Simulation summary

compound & symmetry & functional & bulk modulus B [GPa] \\
\hline
Mn$_{3}$Fe$_{4}$Co$_{8}$Ge & Pm$\bar{3}$m & r²SCAN & 209 \\
VFe$_{3}$ & Fm$\bar{3}$m & r²SCAN & 154 \\
Zr(SeO3)2 & Pa-3 & r2SCAN+rVV10 & 29 \\
Mg$_{2}$HfZr$_{3}$N$_{6}$ & C2/m & r²SCAN & 222 \\
CaNb2CN2 & P-3m1 & r²SCAN & 235 \\
BaLaOF$_{3}$ & P4/nmm & r²SCAN & 86 \\
Ti4TaN5 & C2/m & r²SCAN & 302 \\
Tl$_{2}$HgSnS$_{4}$ & I$\bar{4}$2m & r²SCAN & 28 \\
Sc$_{2}$NbRu$_{3}$ & Cmmm & r²SCAN & 184 \\
MnNiSn & Cmcm & r²SCAN & 119 \\
GaZrNbO$_{6}$ & I$\bar{4}$ & r²SCAN & 184 \\
Rb$_{2}$V$_{2}$WTeO$_{12}$ & C2 & r2SCAN+U & 91 \\
ScIr$_{3}$B & Pbam & r²SCAN & 275 \\
PbGe$_{5}$O$_{12}$ & P2 & r²SCAN & 230 \\
SiTe$_{2}$ & Fdd2 & r²SCAN & 14 \\
Ti$_{4}$NbN$_{5}$ & R$\bar{3}$m & r²SCAN & 302 \\
Fe$_{2}$Ir & Cmcm & r²SCAN & 221 \\
Cd4SiAs4 & I41/amd & r2SCAN+rVV10 & 44 \\
HfTa8Pt8AuAl9 & P31m & r²SCAN & 182 \\
Fe$_{2}$CoNi$_{3}$Pt$_{3}$ & C2 & r²SCAN & 216 \\
CsNaSn$_{2}$Sb$_{2}$ & P3m1 & r2SCAN+rVV10 & 26 \\
CsMoF$_{4}$ & P2$_{1}$/c & r²SCAN & 32 \\
LiMnIr$_{6}$ & Fm$\bar{3}$m & r²SCAN & 272 \\
Ta$_{2}$PtSe$_{2}$ & I4/mmm & r2SCAN+rVV10 & 77 \\